Calculated properties

compound; symmetry; system; theory; remark; isotropic hyperfine coupling constant of ¹⁷⁷Hf [MHz]; ¹⁷⁷Hf anisotropic hyperfine parameter b (A∥ = a + 2b) [MHz]
ordered Hf0.5Zr0.5O2; No. 7; pair made of silicon substituting for hafnium and a native oxygen interstitial, polar orthorhombic phase, Hf and Zr in alternate (001) planes, charge +1, spin 1/2, about C1 symmetry, nucleus: Hf with 7 O at 2.02 to 2.28 Å, 3.1 Å from the atom with the most spin; DD-PBE0 on HSE06 geometries; "this charge is never the stable one; the isotropic part lacks core polarization"; 13.0; 4.64
monoclinic hafnia; -; pair made of lanthanum substituting for hafnium and zirconium substituting for hafnium, charge 0, spin 1/2, about C1 symmetry, nucleus: Hf with 7 O at 2.00 to 2.29 Å, 2.1 Å from the atom with the most spin; HSE06; the isotropic part lacks core polarization; -23.6; -1.13